DFT results

According to rev-vdW-DF2 on r2SCAN+rVV10 geometries, the reaction Si-Si + HBr → Si-Br + H-Si of one molecule with one Si-Si bond in amorphous SiO_x network with stoichiometry x = 1.75 (represented by Si40O70) (at one representative 2.32 Å bond, attacked Si coordinated to 3 O and 1 Si, leaving Si coordinated to 2 O and 2 Si at 106°, 106° and 117° to that bond) (remark: not checked against measurements; the glass is a bond-switching model) has an energy of the molecule beside the bond before it reacts (relative to the free gas and the empty glass) of 1.84 eV.
At the r2SCAN on r2SCAN+rVV10 geometries level, the reaction Ta-N + H2 → Ta-H + H-N of one molecule with one Ta-N bond in vitreous Ta3N5 (breaking one 2.2 Å bond picked so that both TS and product lie low in energy, where the target Ta has 6 bonds to N and the outgoing N has 3 to Ta, the breaking one meeting the others at 94° and 172°) (remark: not checked against measurements; a learned potential made the glass; the search is unsure in glasses with a metal) shows an energy of the molecule beside the bond before it reacts (relative to the free gas and the empty glass) of 0.59 eV.
According to PBE0-D3(BJ) on r2SCAN+rVV10 geometries, the reaction Si-CH3 + H2S → Si-SH + CH4 of one molecule with one Si-CH3 bond in porous organosilicate glass (SiCOH) with a CH3:Si ratio of 2:3 (Si27C18O45H54 model) (at one 1.84 Å bond picked as typical, with the attacked Si bonded to O at 1.62, O at 1.62, O at 1.64 and C at 1.84 Å, and the leaving C to H at 1.09, H at 1.09, H at 1.09 and Si at 1.84 Å at angles of 111°, 111° and 111° to the bond) (remark: not checked against measurements; the glass is a bond-switching model) has an energy of the molecule beside the bond before it reacts (relative to the free gas and the empty glass) of -0.36 eV.
At the PBE0-D3(BJ) on r2SCAN+rVV10 geometries level, the reaction Sn-O + NH3 → Sn-NH2 + H-O of one molecule with one Sn-O bond in vitreous ZnSnO3 (scission of one typical 2.04 Å bond, first shell of attacked Sn: 6 O, of departing O: 2 Sn + 1 Zn, O-centered angles involving this bond 127° and 128°) (remark: not checked against measurements; a learned potential made the glass; other bonds change too; the search is unsure in glasses with a metal; includes a lasting rearrangement of the glass) shows an energy of the molecule beside the bond before it reacts (relative to the free gas and the empty glass) of 1.17 eV.
According to r2SCAN on r2SCAN+rVV10 geometries, the reaction In-O + NH3 → In-NH2 + H-O of one molecule with one In-O bond in vitreous In2O3 (one typical site: 2.15 Å bond, attacked In with 5 O neighbors, leaving O with 4 In neighbors, angles to the bond 99°, 102° and 107°) (remark: not checked against measurements; a learned potential made the glass; other bonds change too; the search is unsure in glasses with a metal) has an energy of the molecule beside the bond before it reacts (relative to the free gas and the empty glass) of 2.71 eV.
At the r2SCAN on r2SCAN+rVV10 geometries level, the reaction Sr-O + H2 → Sr-H + H-O of one molecule with one Sr-O bond in vitreous SrTiO3 (for cleavage of one typical Sr–O bond of length 2.48 Å, Sr center bound to 6 O, departing O bound to 1 Ti and 3 Sr, angles at O of 99°, 110° and 149° to the bond) (remark: not checked against measurements; a learned potential made the glass; other bonds change too; the search is unsure in glasses with a metal) shows an energy of the molecule beside the bond before it reacts (relative to the free gas and the empty glass) of 0.64 eV.
According to r2SCAN on r2SCAN+rVV10 geometries, the reaction Si-O + H2S → Si-SH + H-O of one molecule with one Si-O bond in borophosphosilicate glass (Si28B6P4O75, B:P:Si = 3:2:14) (for one representative 1.62 Å Si–O bond, attacked Si coordinated by 4 O, leaving O by 2 Si, Si–O–Si angle 143°) (remark: not checked against measurements; the glass is a bond-switching model) has an energy of the molecule beside the bond before it reacts (relative to the free gas and the empty glass) of 0.73 eV.
According to rev-vdW-DF2 on r2SCAN+rVV10 geometries, the reaction Si-O + HBr → Si-Br + H-O of one molecule with one Si-O bond in amorphous SiO2 with one OH group to six Si (modelled as Si36O75H6) (at one 1.61 Å bond picked as typical, with the attacked Si bonded to 4 O, and the leaving O to 2 Si at an angle of 156° to the bond) (remark: not checked against measurements; the glass is a bond-switching model) has an energy of the molecule beside the bond before it reacts (relative to the free gas and the empty glass) of 0.00 eV.
At the PBE0-D3(BJ) on r2SCAN+rVV10 geometries level, the reaction Si-C + HBr → Si-Br + H-C of one molecule with one Si-C bond in organosilicate glass (SiCOH) with 25% of the bridging O atoms replaced by CH2 (Si32C16O48H32 supercell) (a single typical 1.85 Å bond between the attacked Si (bound to 2 O, 2 C) and the leaving C (bound to 2 H, 2 Si, angles to the bond 110°, 110°, 111°)) (remark: not checked against measurements; the glass is a bond-switching model) shows an energy of the molecule beside the bond before it reacts (relative to the free gas and the empty glass) of -0.57 eV.
At the rev-vdW-DF2 on r2SCAN+rVV10 geometries level, the reaction Si-Si + HBr → Si-Br + H-Si of one molecule with one Si-Si bond in a-Si:H (10% H, H12Si108 cell) (one bond picked for low ETS, r = 2.43 Å, attacked Si coordination: 4 Si, leaving Si coordination: 4 Si at 94°/104°/126° to the bond) (remark: not checked against measurements; a learned potential made the glass; some cells of the glass have a lower form) shows an energy of the molecule beside the bond before it reacts (relative to the free gas and the empty glass) of -0.47 eV.
According to r2SCAN on r2SCAN+rVV10 geometries, the reaction Ca-O + H2 → Ca-H + H-O of one molecule with one Ca-O bond in amorphous CaMgSi2O6 (at one 2.24 Å bond picked for a low transition state, with the attacked Ca bonded to 5 O, and the leaving O to 1 Si, 1 Mg and 1 Ca at angles of 99° and 107° to the bond) (remark: not checked against measurements; a learned potential made the glass; other bonds change too; the search is unsure in glasses with a metal) has an energy of the molecule beside the bond before it reacts (relative to the free gas and the empty glass) of 0.13 eV.
At the rev-vdW-DF2 on r2SCAN+rVV10 geometries level, the reaction Si-O + HCl → Si-Cl + H-O of one molecule with one Si-O bond in BSG (Si30B8O72, B:Si = 4:15) (for one representative 1.62 Å Si–O bond, attacked Si coordinated by 4 O, leaving O by 2 Si, Si–O–Si angle 130°) (remark: not checked against measurements; the glass is a bond-switching model) shows an energy of the molecule beside the bond before it reacts (relative to the free gas and the empty glass) of 0.70 eV.
At the r2SCAN+rVV10 level, the reaction Si-CH3 + HBr → Si-Br + CH4 of one molecule with one Si-CH3 bond in hydrogenated amorphous silicon carbide (SiC:H) with 42% H (modelled as Si40C44H60) (at one 1.89 Å bond picked for a low product, with the attacked Si bonded to 4 C, and the leaving C to 3 H and 1 Si at angles of 104°, 109° and 122° to the bond) (remark: not checked against measurements; the glass is a bond-switching model) shows an energy of the molecule beside the bond before it reacts (relative to the free gas and the empty glass) of -0.30 eV.
According to PBE0-D3(BJ) on r2SCAN+rVV10 geometries, the reaction Si-O + H2 → Si-H + H-O of one molecule with one Si-O bond in SiO2 (amorphous, ordinary density, from bond switching) (for cleavage of one 1.62 Å bond selected for a low transition-state energy, where the attacked Si has 4 O neighbors and the departing O has 2 Si neighbors, with an Si–O–Si angle of 122°) (remark: not checked against measurements; the glass is a bond-switching model) has an energy of the molecule beside the bond before it reacts (relative to the free gas and the empty glass) of -0.13 eV.
At the r2SCAN+rVV10 level, the reaction Zr-O + NH3 → Zr-NH2 + H-O of one molecule with one Zr-O bond in vitreous ZrSiO4 (one site selected for a low-lying transition state and product, d(Zr–O) = 1.93 Å, ∠Zr–O–Zr = 116°, attacked Zr with 7 O neighbors, leaving O with 2 Zr) (remark: not checked against measurements; a learned potential made the glass; other bonds change too; the search is unsure in glasses with a metal) shows an energy of the molecule beside the bond before it reacts (relative to the free gas and the empty glass) of -0.83 eV.
At the r2SCAN+rVV10 level, the reaction Si-O + HBr → Si-Br + H-O of one molecule with one Si-O bond in amorphous silicon oxycarbide with 9% C and no H (modelled as Si42C10O64) (at one 1.66 Å bond picked as typical, with the attacked Si bonded to 3 O and 1 C, and the leaving O to 2 Si at an angle of 129° to the bond) (remark: not checked against measurements; the glass is a bond-switching model) shows an energy of the molecule beside the bond before it reacts (relative to the free gas and the empty glass) of -0.40 eV.
At the PBE0-D3(BJ) on r2SCAN+rVV10 geometries level, the reaction C=C + NH3 → C(NH2)-CH of one molecule with one C=C bond in a-C:H with 36 at.% H (modeled as C96H54) (at one 1.35 Å bond picked as typical, with the attacked C bonded to 3 C, and the double bond's other C to 1 H and 2 C at angles of 120° and 124° to the bond) (remark: not checked against measurements; the glass is a bond-switching model) shows an energy of the molecule beside the bond before it reacts (relative to the free gas and the empty glass) of -0.41 eV.
According to r2SCAN on r2SCAN+rVV10 geometries, the reaction Ge-O + NH3 → Ge-NH2 + H-O of one molecule with one Ge-O bond in vitreous GeO2 (for one representative 1.77 Å Ge–O bond, attacked Ge coordinated by 4 O, leaving O by 2 Ge, Ge–O–Ge angle 113°) (remark: not checked against measurements; a learned potential made the glass; other bonds change too) has an energy of the molecule beside the bond before it reacts (relative to the free gas and the empty glass) of -0.97 eV.
At the r2SCAN+rVV10 level, the reaction Si-C + HCl → Si-Cl + H-C of one molecule with one Si-C bond in amorphous SiOCN network in which 11% of the atoms are hydrogen (simulation cell Si40O40N18C10H14) (scissile bond of 1.98 Å chosen to give a low-energy transition structure, attacked Si center bearing 3 O and 1 C, departing C bearing 2 H and 2 Si, angled 101°, 102° and 140° from that bond) (remark: not checked against measurements; the glass is a bond-switching model; includes a lasting rearrangement of the glass) shows an energy of the molecule beside the bond before it reacts (relative to the free gas and the empty glass) of 0.17 eV.
At the PBE0-D3(BJ) on r2SCAN+rVV10 geometries level, the reaction Sn-O + H2O → Sn-OH + H-O of one molecule with one Sn-O bond in amorphous SnO2 (at one 2.04 Å bond picked as typical, with the attacked Sn bonded to 7 O, and the leaving O to 3 Sn at angles of 109° and 133° to the bond) (remark: not checked against measurements; a learned potential made the glass; other bonds change too; the search is unsure in glasses with a metal) shows an energy of the molecule beside the bond before it reacts (relative to the free gas and the empty glass) of 0.72 eV.
According to r2SCAN+rVV10, the reaction Si-H + NH3 → Si-NH2 + H2 of one molecule with one Si-H bond in Si-rich hydrogenated amorphous silicon nitride (a-SiN:H, 13 at.% H, Si52N56H16 supercell) (at one 1.48 Å bond picked as typical, with the attacked Si bonded to H at 1.48, N at 1.75, N at 1.77 and Si at 2.41 Å, and the leaving H to 1 Si) (remark: not checked against measurements; the glass is a bond-switching model; other bonds change too) has an energy of the molecule beside the bond before it reacts (relative to the free gas and the empty glass) of -0.59 eV.
At the r2SCAN on r2SCAN+rVV10 geometries level, the reaction Al-O + NH3 → Al-NH2 + H-O of one molecule with one Al-O bond in vitreous LaAlO3 (scission of one typical 1.76 Å bond, first shell of attacked Al: 4 O, of departing O: 2 Al + 1 La, O-centered angles involving this bond 120° and 134°) (remark: not checked against measurements; a learned potential made the glass; other bonds change too; the search is unsure in glasses with a metal) shows an energy of the molecule beside the bond before it reacts (relative to the free gas and the empty glass) of 2.03 eV.
According to rev-vdW-DF2 on r2SCAN+rVV10 geometries, the reaction Si-O + H2 → Si-H + H-O of one molecule with one Si-O bond in amorphous MgSiO3 (at one 1.56 Å bond picked for a low transition state, with the attacked Si bonded to 4 O, and the leaving O to 1 Si and 1 Mg at an angle of 144° to the bond) (remark: not checked against measurements; a learned potential made the glass; the search is unsure in glasses with a metal) has an energy of the molecule beside the bond before it reacts (relative to the free gas and the empty glass) of -0.08 eV.
According to PBE0-D3(BJ) on r2SCAN+rVV10 geometries, the reaction Ga-O + H2S → Ga-SH + H-O of one molecule with one Ga-O bond in vitreous Ga2O3 (single 1.91 Å bond picked for low TS energy, attacked Ga 5-fold coordinated by O, leaving O 3-fold coordinated by Ga with its other bonds at 120° and 121° to this one) (remark: not checked against measurements; a learned potential made the glass; the search is unsure in glasses with a metal) has an energy of the molecule beside the bond before it reacts (relative to the free gas and the empty glass) of -0.09 eV.
At the r2SCAN on r2SCAN+rVV10 geometries level, the reaction Si-CH3 + CH3OH → Si-OCH3 + CH4 of one molecule with one Si-CH3 bond in methyl-terminated OSG (SiCOH) with Me/Si ≈ 0.33 (Si30C10O55H30 cell) (scissile bond of 1.83 Å chosen to give a low-energy transition structure, attacked Si center bearing 3 O and 1 C, departing C bearing 3 H and 1 Si, angled 108°, 112° and 113° from that bond) (remark: not checked against measurements; the glass is a bond-switching model) shows an energy of the molecule beside the bond before it reacts (relative to the free gas and the empty glass) of -0.22 eV.
At the rev-vdW-DF2 on r2SCAN+rVV10 geometries level, the reaction Te-O + NH3 → Te-NH2 + H-O of one molecule with one Te-O bond in vitreous TeO2 (for cleavage of one 1.95 Å bond selected for a low transition-state energy, where the attacked Te has 4 O neighbors and the departing O has 2 Te neighbors, with an Te–O–Te angle of 134°) (remark: not checked against measurements; a learned potential made the glass) shows an energy of the molecule beside the bond before it reacts (relative to the free gas and the empty glass) of 0.11 eV.
According to r2SCAN+rVV10, the reaction Si-C + H2 → Si-H + H-C of one molecule with one Si-C bond in Si46N32C26H28 model of a-SiCN:H at 21 at% H (a single typical 1.9 Å bond between the attacked Si (bound to 3 N, 1 C) and the leaving C (bound to 1 H, 3 Si, angles to the bond 87°, 123°, 136°)) (remark: not checked against measurements; the glass is a bond-switching model; this glass's gap and easiest reactions may be those of defects) has an energy of the molecule beside the bond before it reacts (relative to the free gas and the empty glass) of 0.14 eV.
At the rev-vdW-DF2 on r2SCAN+rVV10 geometries level, the reaction Ge-Se + HCl → Ge-Cl + H-Se of one molecule with one Ge-Se bond in vitreous GeSe2 (for cleavage of one 2.44 Å bond selected for a low transition-state energy, where the attacked Ge has 2 Se neighbors and the departing Se has 2 Ge neighbors, with an Ge–Se–Ge angle of 94°) (remark: not checked against measurements; a learned potential made the glass) shows an energy of the molecule beside the bond before it reacts (relative to the free gas and the empty glass) of -0.15 eV.
According to PBE0-D3(BJ) on r2SCAN+rVV10 geometries, the reaction Ge-Se + HF → Ge-F + H-Se of one molecule with one Ge-Se bond in vitreous GeSe (a 2.37 Å bond chosen as representative, in a 107° Ge–Se–Ge bridge, with 2 Se and 2 Ge on the attacked Ge and 2 Ge on the leaving Se) (remark: not checked against measurements; a learned potential made the glass; other bonds change too) has an energy of the molecule beside the bond before it reacts (relative to the free gas and the empty glass) of 0.27 eV.
According to r2SCAN+rVV10, the reaction Si-O + H2 → Si-H + H-O of one molecule with one Si-O bond in amorphous SiO_x network with stoichiometry x = 1.5 (represented by Si44O66) (single site selected for low ETS, d(Si–O) = 1.66 Å, θ(Si–O–Si) = 121°, attacked Si bonded to 3 O + 1 Si, leaving O to 2 Si) (remark: not checked against measurements; the glass is a bond-switching model) has an energy of the molecule beside the bond before it reacts (relative to the free gas and the empty glass) of -0.07 eV.
At the r2SCAN on r2SCAN+rVV10 geometries level, the reaction Ga-O + NH3 → Ga-NH2 + H-O of one molecule with one Ga-O bond in vitreous InGaZnO4 (one site selected for a low-lying product, d(Ga–O) = 1.85 Å, attacked Ga with 5 O neighbors, leaving O with 1 Ga and 2 In, ∠ at O = 97° and 150° from this bond) (remark: not checked against measurements; a learned potential made the glass; other bonds change too; the search is unsure in glasses with a metal; includes a lasting rearrangement of the glass) shows an energy of the molecule beside the bond before it reacts (relative to the free gas and the empty glass) of 0.08 eV.
According to PBE0-D3(BJ) on r2SCAN+rVV10 geometries, the reaction S-S + HBr → S-Br + H-S of one molecule with one S-S bond in vitreous GeS2 (selected S–S bond, r = 2.05 Å, low TS energy, attacked S bound to 1 S and 1 Ge, leaving S bound to 1 S and 1 Ge at 101° to the bond) (remark: not checked against measurements; a learned potential made the glass) has an energy of the molecule beside the bond before it reacts (relative to the free gas and the empty glass) of -0.51 eV.